1. Mg$_2$NiRu$_3$Sn$_2$ in R3m, No. 160: r2SCAN energy above the lowest-energy combination of other phases -1 meV/atom, D(E$_F$) 0.35 per eV per atom